[RPBE] LaOs4Sb12 (Im-3): net magnetic moment μ = 0.00 μ_B/atom